DFT results

RPBE on r²SCAN geometries run on titanium aluminum nitride (TiAlN2) in I4_1/amd, migration of the chromium interstitial, ordered alloy finished: magnetic moment of Cr (at the transition state) = 0 μB